## defect chalcopyrite cadmium indium selenide [I-4, #82], neutral vacancy on the Se sublattice, selenium-rich environment
r²SCAN+rVV10 results
energy of formation: 2.29 eV

## Cd4SeS3 [Pmn21], (100) surface
r²SCAN+rVV10 results
surface energy: 0.52 J m-2

## RhSbSe [P213, #198], (110) slab
r²SCAN results
surface energy: 1.26 J m-2

## Cr3Ir7 [Amm2]
r²SCAN results
shear modulus μ: 171 GPa
E: 425 GPa